Calculated properties

Q: What does PBEsol at r2SCAN's lattice give for an interstitial H atom adjacent to a Hf-for-Ge substitution (H_{i}–Hf_{Ge}) in hexagonal germania (charge +1, C1 symmetry)?
A: The H–O bond length at the defect is 1.048 Å and the H···O distance from the defect H atom to the nearest acceptor it points toward is 1.517 Å.